strained cells' stresses (r2SCAN+rVV10) run on zirconium diiodide in R-3m, temperature: 600, bands: hse06, carriers: electrons, doping: 19 finished: longitudinal elastic constant supplied to AMSET = 55 GPa
strained cells' stresses (r2SCAN) run on GaCuSi2As4 in I-42m, temperature: 600, bands: hse06, carriers: holes, doping: 19 finished: longitudinal elastic constant supplied to AMSET = 147 GPa
strained cells' stresses (r2SCAN+rVV10) run on MgSb2Te4 in R-3m, temperature: 300, bands: hse06, carriers: electrons, doping: 19 finished: longitudinal elastic constant supplied to AMSET = 56 GPa
strained cells' stresses (r2SCAN+rVV10) run on Y3InSe6 (yttrium indium selenide) in Cmc21 finished: longitudinal elastic constant supplied to AMSET = 95 GPa
strained cells' stresses (r2SCAN+rVV10) run on MgAg2GeTe4 in Pc finished: longitudinal elastic constant supplied to AMSET = 61 GPa
strained cells' stresses (r2SCAN+rVV10) run on InGaTeSe in R3m, temperature: 600, bands: hse06, carriers: electrons, doping: 19 finished: longitudinal elastic constant supplied to AMSET = 49 GPa
strained cells' stresses (r2SCAN) run on half-Heusler PbPdZr, temperature: 900, bands: hse06, carriers: electrons, doping: 19 finished: longitudinal elastic constant supplied to AMSET = 189 GPa
DFT-r2SCAN run on Sn3RhCo3Ge3Te6 in R-3, temperature: 300, carriers: electrons, doping: 19 finished: longitudinal elastic constant supplied to AMSET = 160 GPa
strained cells' stresses (r2SCAN+rVV10) run on In4Se5 in C2, temperature: 600, bands: hse06, carriers: electrons, doping: 19 finished: longitudinal elastic constant supplied to AMSET = 50 GPa
strained cells' stresses (r2SCAN) run on Bi4CuGeIr7Te3Se8 in R3, temperature: 600, bands: hse06, carriers: electrons, doping: 19 finished: longitudinal elastic constant supplied to AMSET = 214 GPa
strained cells' stresses (r2SCAN+rVV10) run on In4S3 in Cmc21, temperature: 600, bands: hse06, carriers: holes, doping: 19 finished: longitudinal elastic constant supplied to AMSET = 59 GPa
strained cells' stresses (r2SCAN) run on Ca3Al2Sb4 in Pnnm, temperature: 900, bands: hse06, carriers: holes, doping: 19 finished: longitudinal elastic constant supplied to AMSET = 76 GPa
strained cells' stresses (r2SCAN) run on rock-salt lanthanum phosphide, temperature: 900, bands: hse06, carriers: electrons, doping: 19 finished: longitudinal elastic constant supplied to AMSET = 140 GPa
strained cells' stresses (r2SCAN+rVV10) run on pyrite-type CdSe2, temperature: 600, bands: hse06, carriers: electrons, doping: 19 finished: longitudinal elastic constant supplied to AMSET = 91 GPa
strained cells' stresses (r2SCAN+U) run on AgCu3O2 (silver copper oxide) in Ibam, temperature: 900, bands: hse06, carriers: electrons, doping: 19 finished: longitudinal elastic constant supplied to AMSET = 112 GPa
strained cells' stresses (r2SCAN+rVV10) run on Bi2MgSrLi5Sb in R3m, temperature: 600, bands: hse06, carriers: electrons, doping: 19 finished: longitudinal elastic constant supplied to AMSET = 65 GPa